We ran rVV10 on AgC₄N₃ [Ima2] and found that its mean atomic volume is 15.4 Å³/atom.